the reaction cyclo[C(C(CH2)2)CH(O)CHC(C)CHCH]* → cyclo[C(C(CH)(CH2))CH(O)CHC(C)CHCH]* + H* on Ru(0001) by harmonic transition-state theory on optB88-vdW//rev-vdW-DF2 (remark: the same calculation in rev-vdW-DF2 missed its lab check on barriers) => lg(k_fwd/s⁻¹) at 200 °C 3.6, lg(k_fwd/s⁻¹) at 300 °C 5.3, lg(k_fwd/s⁻¹) at 400 °C 6.6, log₁₀(k_−1/s⁻¹), reverse step, per site with θ = 1 for each reacting adsorbate, T = 300 °C 6.8